DFT results

[HSE06 hybrid DFT] K2SnTaO6 in No. 225: bulk modulus B_0 = 171 GPa
[DFT (PBEsol)] Ag2SnF6 in No. 162, lattice fixed to that of Na2SnF6 (remark: doubtful): ⟨ε_∞⟩ = 3.319, mean long-wavelength refractive index = 1.822